We ran r2SCAN on Fe3Sn2S2 (R-3m) and found that its bulk modulus is 77 GPa.
We ran r2SCAN on the Sc-Zr-Au compound Sc4ZrAu5 (P4/m) and found that its bulk modulus is 118 GPa.